When SnGe4CSi14 (P1) is calculated with GGA-PBE, the empirical Vickers hardness estimate is 9.089 GPa, the longitudinal wave velocity of the polycrystalline aggregate is 7.019 km s⁻¹, the aggregate shear-wave velocity V_S is 4.254 km s⁻¹ and the Debye temperature from elastic constants is 512.8 K. We ran PET-OMat-S+D3(BJ) (machine-learned potential) on willemite-II Si3N4 and found that its empirical Vickers hardness estimate is 24.54 GPa, its longitudinal wave velocity of the polycrystalline aggregate is 11.72 km s⁻¹, its aggregate shear-wave velocity V_S is 6.843 km s⁻¹ and its Debye temperature from elastic constants is 1064 K. As measured, Si3N4 (amorphous) has a Debye temperature of 985 K. As measured, Si3N4 (phase not stated) has a longitudinal speed of sound of 11 km/s and a transverse speed of sound of 6.25 km/s (ceramic). As measured, Si3N4 (β, P63/m) has a microindentation hardness of 17 GPa. We ran GGA-PBE on Si4Sn3Ge (P-43m) and found that its empirical Vickers hardness estimate is 6.019 GPa, its longitudinal wave velocity of the polycrystalline aggregate is 5.125 km s⁻¹, its aggregate shear-wave velocity V_S is 3.061 km s⁻¹ and its Debye temperature from elastic constants is 338.7 K. We ran r²SCAN on Al4AsP3 (P-43m) and found that its empirical Vickers hardness estimate is 7.503 GPa, its longitudinal wave velocity of the polycrystalline aggregate is 7.522 km s⁻¹, its aggregate shear-wave velocity V_S is 4.284 km s⁻¹ and its Debye temperature from elastic constants is 512.7 K. When GaAl3PAs2Sb (Cm) is calculated with GGA-PBE, the empirical Vickers hardness estimate is 5.736 GPa, the longitudinal wave velocity of the polycrystalline aggregate is 5.438 km s⁻¹, the aggregate shear-wave velocity V_S is 3.139 km s⁻¹ and the Debye temperature from elastic constants is 357.7 K. When In4As3Sb (P-43m) is calculated with DFT-LDA, the empirical Vickers hardness estimate is 3.846 GPa, the longitudinal wave velocity of the polycrystalline aggregate is 3.949 km s⁻¹, the aggregate shear-wave velocity V_S is 2.106 km s⁻¹ and the Debye temperature from elastic constants is 227.7 K. We ran PET-MAD-S 1.6 (machine-learned potential) on In4AsP3 (P-43m) and found that its empirical Vickers hardness estimate is 4.258 GPa, its longitudinal wave velocity of the polycrystalline aggregate is 4.500 km s⁻¹, its aggregate shear-wave velocity V_S is 2.391 km s⁻¹ and its Debye temperature from elastic constants is 267.2 K. We ran GGA-PBE on Al5GaN6 (P31m) and found that its empirical Vickers hardness estimate is 17.88 GPa, its longitudinal wave velocity of the polycrystalline aggregate is 9.714 km s⁻¹, its aggregate shear-wave velocity V_S is 5.662 km s⁻¹ and its Debye temperature from elastic constants is 845.5 K. When Al5InP2As3Sb (P1) is calculated with GGA-PBE, the empirical Vickers hardness estimate is 5.444 GPa, the longitudinal wave velocity of the polycrystalline aggregate is 5.499 km s⁻¹, the aggregate shear-wave velocity V_S is 3.110 km s⁻¹ and the Debye temperature from elastic constants is 354.9 K. When In2PAs (P213) is calculated with GFN1-xTB (tight binding), the empirical Vickers hardness estimate is 2.491 GPa. When Ga4Al2P3As3 (P1) is calculated with GGA-PBEsol, the empirical Vickers hardness estimate is 6.926 GPa, the longitudinal wave velocity of the polycrystalline aggregate is 5.749 km s⁻¹, the aggregate shear-wave velocity V_S is 3.305 km s⁻¹ and the Debye temperature from elastic constants is 393.4 K. When In2Al3GaN6 (P1) is calculated with GGA-PBEsol, the empirical Vickers hardness estimate is 13.92 GPa, the longitudinal wave velocity of the polycrystalline aggregate is 7.491 km s⁻¹, the aggregate shear-wave velocity V_S is 4.158 km s⁻¹ and the Debye temperature from elastic constants is 601.4 K.